DFT results

formula, symmetry, system, functional, remark, result
pristine α-Al2O3(0001), -, "N atom (bonded to 2 C and Zr, and to Al of the surface; one of 3 alike) of intact adsorbed Zr(NMe2)4, coverage 0.73 per nm²", HSE06 ΔSCF on r2SCAN+rVV10 geometries, not checked against measurements, core-level N 1s binding-energy shift (relative to N bonded to 2 C and Zr in gaseous Zr(NMe2)4) 0.85 eV
β-Si3N4, -, "carbon–silicon complex (C_N–Si_N), charge 0, on the N site with 3 Si at 1.73 Å, atom: N with 3 Si at 1.75 to 1.76 Å, 3.3 Å from the defect", HSE06 ΔSCF on r2SCAN geometries, such values missed their lab check, core-level N 1s binding-energy shift (relative to the same site in the perfect crystal) 0.37 eV; core-level N 1s binding-energy shift (relative to the mean over N's sites in the perfect crystal) 0.07 eV
alpha-GaN, -, "aluminum–vacancy complex (Al_Ga–V_Ga), charge -3, atom: N with 1 Al at 1.79 Å and 2 Ga at 1.85 Å, 1.8 Å from the defect", HSE06 ΔSCF on r2SCAN geometries, such values missed their lab check, core-level N 1s binding-energy shift (relative to the perfect crystal) -2.81 eV
(101) surface of α-cristobalite SiO2 with a single-silanol density of 4.9 nm⁻², -, "N atom (in C3H10NOSi; bonded to 2 C and Si; accepting an H bond from O) of the adsorbed product of the step O-SiMe2(NMe2)* + H2O → O-SiMe(NMe2)(OH)* + CH4 (earlier: SiMe2(NMe2)2 binds at O-H and loses NMe2 as HNMe2), coverage 0.61 per nm²", HSE06 ΔSCF on r2SCAN+rVV10 geometries, not checked against measurements; the product may have lower forms, core-level N 1s binding-energy shift (relative to N bonded to 2 C and Si in gaseous SiMe2(NMe2)2) 0.62 eV
clean (-111)-oriented monoclinic ZrO2 surface, -, "N atom (in C3H8N; bonded to 2 C, and to Zr of the surface) of the adsorbed product of the step Hf(NEtMe)4 → Hf(NEtMe)3* + NEtMe*, coverage 0.75 per nm²", r2SCAN ΔSCF on r2SCAN+rVV10 geometries, not checked against measurements; the product may have lower forms, core-level N 1s binding-energy shift (relative to N bonded to 2 C and Hf in gaseous Hf(NEtMe)4) -0.85 eV; initial-state part of the N 1s shift (relative to N bonded to 2 C and Hf in gaseous Hf(NEtMe)4) 0.30 eV; final-state (screening) part of the N 1s shift (relative to N bonded to 2 C and Hf in gaseous Hf(NEtMe)4) -1.15 eV
"Mo(110), with half a layer of O in threefold hollows (2×1)", -, "N atom (bonded to 3 C; one of 2 alike) of intact adsorbed 1,3-dimethylimidazol-2-ylidene, coverage 0.89 per nm²", r2SCAN ΔSCF on r2SCAN+rVV10 geometries, not checked against measurements, "core-level N 1s binding-energy shift (relative to N bonded to 3 C in gaseous IMe, after adding the adsorbate-free surface's work function) -0.01 eV; initial-state part of the N 1s shift (relative to N bonded to 3 C in gaseous IMe, after adding the adsorbate-free surface's work function) 2.35 eV; final-state (screening) part of the N 1s shift (relative to N bonded to 3 C in gaseous IMe, after adding the adsorbate-free surface's work function) -2.36 eV"
"Ru(0001), with a quarter layer of O in hcp hollows (2×2)", -, "N atom (bonded to 2 H and N; donating an H bond to O) of intact adsorbed N2H4, coverage 0.99 per nm²", r2SCAN ΔSCF on r2SCAN+rVV10 geometries, not checked against measurements, "core-level N 1s binding-energy shift (relative to N bonded to 2 H and N in gaseous N2H4, after adding the adsorbate-free surface's work function) -1.36 eV; initial-state part of the N 1s shift (relative to N bonded to 2 H and N in gaseous N2H4, after adding the adsorbate-free surface's work function) 1.60 eV; final-state (screening) part of the N 1s shift (relative to N bonded to 2 H and N in gaseous N2H4, after adding the adsorbate-free surface's work function) -2.96 eV"
m-HfO2, -, "nitrogen–nitrogen complex (N_i–N_i), charge +2, on the O site with 3 Hf at 2.04 to 2.14 Å, atom: N with 1 N at 1.22 Å, 1 O at 1.36 Å and 3 Hf at 2.30 to 2.95 Å, part of the defect", PBEsol ΔSCF on r2SCAN geometries, such values missed their lab check, core-level N 1s binding-energy shift (relative to N on O's site at charge -1) 7.18 eV
"InGaZnO4 (amorphous, bare surface)", -, "N atom (bonded to 2 C and Zr, and to In of the surface) of intact adsorbed Zr(NMe2)4, coverage 0.86 per nm²", PBEsol ΔSCF on r2SCAN+rVV10 geometries, "not checked against measurements; one small patch, and a learned potential made the glass; partly dissociated, with a bond stretched by over 18%", core-level N 1s binding-energy shift (relative to N bonded to 2 C and Zr in gaseous Zr(NMe2)4) 0.92 eV
H–Si(100)(2×1) with one Si–H bond per dimer atom, -, "N atom (in C6H18N3Sn; bonded to 2 C and Sn; one of 3 alike) of reacted Sn(NMe2)4 (split into C6H18N3Sn (on Si) and C2H6N (on Si)), coverage 0.85 per nm²", r2SCAN ΔSCF on r2SCAN+rVV10 geometries, not checked against measurements; other products may be lower, core-level N 1s binding-energy shift (relative to N bonded to 2 C and Sn in gaseous Sn(NMe2)4) -1.09 eV; initial-state part of the N 1s shift (relative to N bonded to 2 C and Sn in gaseous Sn(NMe2)4) 0.27 eV; final-state (screening) part of the N 1s shift (relative to N bonded to 2 C and Sn in gaseous Sn(NMe2)4) -1.36 eV
clean CoSi2(111) with the surface stacking sequence Si/Co/Si, -, "N atom (in C6H18N3Si; bonded to 2 C and Si) of reacted SiH(NMe2)3 (split into C6H18N3Si (on Co and Si) and H (on Co)), coverage 0.91 per nm²", r2SCAN ΔSCF on r2SCAN+rVV10 geometries, not checked against measurements; other products may be lower; the hole is probably overscreened in this small cell, "core-level N 1s binding-energy shift (relative to N bonded to 2 C and Si in gaseous SiH(NMe2)3, after adding the adsorbate-free surface's work function) 0.51 eV; final-state (screening) part of the N 1s shift (relative to N bonded to 2 C and Si in gaseous SiH(NMe2)3, after adding the adsorbate-free surface's work function) -1.78 eV"
a-HfO2 between two TiN(001) contacts, -, N atom (bonded to 1 Al at 2.06 Å and 4 Ti at 2.08 to 2.16 Å; bonded to the added Al; in the electrode's outer plane) at Al on Ti's site (0.3 Å outside the electrode's outer plane) in a stack, PBEsol ΔSCF on r2SCAN geometries, "atoms' shifts narrowly missed their lab check; one small model of the interface; the stack has a lower, rebuilt form", core-level N 1s binding-energy shift (relative to the same atom without the defect) -0.23 eV; initial-state part of the N 1s shift (relative to the same atom without the defect) -0.28 eV; final-state (screening) part of the N 1s shift (relative to the same atom without the defect) 0.05 eV
wurtzite AlN, "P63mc, hexagonal", "silicon–vacancy complex (Si_Al–V_Al), charge -2, atom: N with 1 Si at 1.68 Å and 2 Al at 1.83 to 1.84 Å, 1.7 Å from the defect", HSE06 ΔSCF on r2SCAN geometries, such values missed their lab check, core-level N 1s binding-energy shift (relative to the perfect crystal) -1.61 eV
Al2O3 film on the GaN(0001) substrate, -, N atom (bonded to 1 Al at 1.83 Å and 3 Ga at 1.93 to 1.96 Å; 1.1 Å into the GaN from the interface at the N face (000-1) of GaN) in a stack, r2SCAN ΔSCF on HSE06 geometries, atoms' shifts narrowly missed their lab check; one small model of the interface; the glass has partly ordered, core-level N 1s binding-energy shift (relative to the mean line inside the GaN) -0.04 eV
clean (0001) surface of cobalt, -, "N atom (bonded to 2 C and Si, and to Co of the surface; one of 2 alike) of intact adsorbed SiMe2(NMe2)2, coverage 1.19 per nm²", PBEsol ΔSCF on r2SCAN+rVV10 geometries, not checked against measurements; the hole is probably overscreened in this small cell, "core-level N 1s binding-energy shift (relative to N bonded to 2 C and Si in gaseous SiMe2(NMe2)2, after adding the adsorbate-free surface's work function) 0.87 eV"
bixbyite In2O3, -, "gallium–nitrogen complex (Ga_In–N_O), charge -1, on the In site with 6 O at 2.18 Å, atom: N with 1 Ga at 1.98 Å and 3 In at 2.11 to 2.17 Å, part of the defect", HSE06 ΔSCF on r2SCAN geometries, such values missed their lab check, core-level N 1s binding-energy shift (relative to N on O's site at charge -1) 0.01 eV
orthorhombic Si2N2O, "Cmc21, orthorhombic", "vacancy–hydrogen complex (V_O–H_i), charge -1, atom: N with 3 Si at 1.69 to 2.02 Å, 2.6 Å from the defect", HSE06 ΔSCF on r2SCAN geometries, such values missed their lab check, core-level N 1s binding-energy shift (relative to the perfect crystal) -1.66 eV
clean (110) surface of tungsten, -, "N atom (bonded to O, and to 3 W of the surface) of intact adsorbed NO, coverage 0.88 per nm²", RPBE ΔSCF on r2SCAN+rVV10 geometries, "not checked against measurements; at best metastable, as a reacted form is lower", "core-level N 1s binding-energy shift (relative to N bonded to 3 H in gaseous NH3, after adding the adsorbate-free surface's work function) -2.53 eV"
Si3N4 on the polar faces of GaN, -, N atom (bonded to 1 H at 1.02 Å and 2 Si at 1.74 to 1.75 Å; 2.1 Å from the defect's centre; 2.0 Å into the amorphous Si3N4 from the interface at the Ga face (0001) of GaN) at an N vacancy (charge +1; 3.7 Å into the amorphous Si3N4 from the interface at the Ga face (0001) of GaN) in a stack, HSE06 ΔSCF, atoms' shifts narrowly missed their lab check; one small model of the interface; includes a wider rearrangement of the stack; includes this model's interface dipole, core-level N 1s binding-energy shift (relative to the mean line inside the GaN without the defect) 0.88 eV
adsorbate-free Ge(100) with buckled Ge-Ge dimers in a p(2×2) arrangement, -, "N atom (in H8NSi3; bonded to 3 Si) of reacted trisilylamine (split into H8NSi3 (on Ge) and H (on Ge)), coverage 0.78 per nm²", PBEsol ΔSCF on r2SCAN+rVV10 geometries, not checked against measurements; other products may be lower, core-level N 1s binding-energy shift (relative to N bonded to 3 Si in gaseous SiH3(NSi2H6)) -0.99 eV
TaN(001)–amorphous HfO2–TaN(001) junction with O added at an areal density of 4.8 nm⁻², -, N atom (bonded to 2 Ta at 1.98 to 2.04 Å and 1 Hf at 2.08 Å; 1.2 Å from the defect's centre; 1.5 Å into the amorphous HfO2 from the electrode's outer plane) at an O vacancy (2.0 Å into the amorphous HfO2 from the electrode's outer plane) in a stack, r2SCAN ΔSCF, "atoms' shifts narrowly missed their lab check; one small model of the interface; the stack has a lower, rebuilt form; includes a wider rearrangement of the stack; atoms move off their sites; a lower structure may be missing", core-level N 1s binding-energy shift (relative to the same atom without the defect) -1.20 eV
"TiN(111) slab capped by a complete O plane in place of the next N plane, with one O–H bond per three capping O atoms", -, "N atom (in C6H16N, which has no bond to the surface; bonded to H and 3 C; donating an H bond to O) of reacted NEt3 (turned into C6H16N (with H from the slab, with no bond to the surface)), coverage 1.08 per nm²", PBEsol ΔSCF on r2SCAN+rVV10 geometries, "not checked against measurements; an idealized termination; other products may be lower; the hole is probably overscreened in this small cell; a charge-transfer final state, so the main line may lie higher", "core-level N 1s binding-energy shift (relative to N bonded to 3 C in gaseous NEt3, after adding the adsorbate-free surface's work function) 1.93 eV"
hydroxylated bixbyite Y2O3(111) surface with 3.1 bridging OH groups per nm², -, "N atom (in C6H6N; bonded to H and C, and to Y of the surface) of the adsorbed product of the step OH* + aniline → NHPh* + H2O, coverage 0.52 per nm²", r2SCAN ΔSCF on r2SCAN+rVV10 geometries, not checked against measurements; the product may have lower forms, core-level N 1s binding-energy shift (relative to N bonded to 2 H and C in gaseous aniline) -3.80 eV; initial-state part of the N 1s shift (relative to N bonded to 2 H and C in gaseous aniline) -1.70 eV; final-state (screening) part of the N 1s shift (relative to N bonded to 2 H and C in gaseous aniline) -2.10 eV